DFT results

[HSE06 on r2SCAN geometries] reduced-density amorphous InGaZnO4 (ρ = 4.75 g cm⁻³), O atom (bonded to 1 In, 1 Ga and 2 Zn at 1.86 to 2.34 Å), melt-quench model no. 8, without defects (remark: such values missed their lab check; a learned potential made the glass): C_Q (e²qQ/h) of ¹⁷O = 2.82 MHz
[harmonic transition-state theory on r2SCAN+rVV10//rev-vdW-DF2] the reaction CHCHC(O)CHC* → CCHC(O)CHC* + H* on Ru(0001) (remark: the same calculation in rev-vdW-DF2 missed its lab check on barriers): log10 of the forward rate constant in s⁻¹ at 200 °C = 11.2, log10 of the forward rate constant in s⁻¹ at 300 °C = 11.6, log10 of the forward rate constant in s⁻¹ at 400 °C = 11.9, log10 of the reverse rate coefficient in s⁻¹ per surface site at 300 °C, for unit coverages of the reacting species = 8.1
[rev-vdW-DF2] solid Ga(iPr-guan)2(NMe2), crystalline molecular solid, P21/c symmetry, primitive-cell Z = 4: d_avg(Ga–N) = 2.042 Å, smallest intermolecular H–H separation = 2.15 Å, closest approach of carbon and hydrogen atoms in different molecules = 2.89 Å, smallest intermolecular C–C separation = 3.63 Å
[harmonic transition-state theory on rev-vdW-DF2] the reaction Mo((CH3)3CN)(N(CH3)2)2* → Mo((CH3)3CN)(N(CH3)2)* + N(CH3)2* on Mo(110) (remark: this method missed its lab check on barriers): log10 of the forward rate constant in s⁻¹ at 200 °C = 6.9, log10 of the forward rate constant in s⁻¹ at 300 °C = 8.0, log10 of the forward rate constant in s⁻¹ at 400 °C = 8.7, log10 of the reverse rate coefficient in s⁻¹ per surface site at 300 °C, for unit coverages of the reacting species = 4.1